* CsRbGe2F6 [Pm, No. 6]: HSE06+BSE binding energy E_bind of the lowest momentum-direct exciton 1.727 eV, excitation energy of the lowest-lying bright excitonic state 3.257 eV, n_BSE(589 nm) 1.754